{"compound": "barium silicide Ba2Si", "space_group": "Fm-3m", "system": "(001) in-plane biaxial strain of +0.75%", "method": "DFT-PBE", "V/N [Å³/atom]": 43.3}
{"compound": "Ni6SbTe2", "space_group": "I4mm", "system": "+3.38% shear strain between [001] and [100]", "method": "DFT-PBEsol", "DOS near E_F (about ±0.2 eV) [states/eV per atom]": 0.707, "strain energy per atom [meV atom⁻¹]": 3.066, "shear stress component [GPa]": 1.929}
{"compound": "HfNbCN", "space_group": "R3m", "method": "r2SCAN+rVV10", "DOS near E_F (about ±0.2 eV) [states/eV per atom]": 0.323, "Fermi-surface average of v_F [10⁵ m/s]": 6.774}
{"compound": "intermetallic Mn5Pt2Pd3", "space_group": "P2/m", "system": "(010) in-plane biaxial strain of +1.2%", "method": "SevenNet-0 (machine-learned potential)", "V/N [Å³/atom]": 15.3}
{"compound": "hcp Al", "space_group": "P63/mmc", "method": "DFT-PBEsol", "N(E_F) [states/eV per atom]": 0.418}
{"compound": "Pt3Cd", "space_group": "Pm-3m", "system": "on the lattice of Pt3Zn", "method": "DFT-PBE", "remark": "doubtful", "Fermi-surface average of v_F [10⁵ m/s]": 4.162}
{"compound": "CaHfNP", "space_group": "R3m", "method": "DFT (LDA)", "theoretical band gap [eV]": 0.00}
{"compound": "wurtzite SeZn", "system": "initialized in the wurtzite phase", "method": "DFT-PBEsol", "cell parameter a [Å]": 3.980, "c lattice constant [Å]": 6.540, "theoretical density [g/cm^3]": 5.345, "average nearest-neighbor distance [Å]": 2.441, "shortest Zn nearest-neighbor distance [Å]": 2.441, "lab value": "a = 4, c = 6.54 Å (wurtzite, 300 K), density 5.26 g/cm³ (wurtzite, 300 K)"}
{"compound": "barium strontium titanium oxide Ba2SrTi3O9", "space_group": "Amm2", "system": "uniaxial ε_[100] = -2.25%, ε_⊥ = 0", "method": "DFT-PBE", "strain energy per atom [meV atom⁻¹]": 6.115, "uniaxial stress (tension positive) [GPa]": -6.658}
{"compound": "lithium silver iodide Li4AgI5", "space_group": "I4/mmm", "method": "WC", "directionally averaged hole effective mass (harmonic mean) [m_0]": 0.443}
{"compound": "yttrium scandium indium nitride Y2Sc2InN5", "space_group": "C2/m", "method": "DFT-PBE", "directionally averaged hole effective mass (harmonic mean) [m_0]": 0.526}
{"compound": "CdTa2O6", "space_group": "P42/mnm", "system": "on the lattice of MgTa2O6", "method": "DFT (LDA)", "theoretical band gap [eV]": 3.01}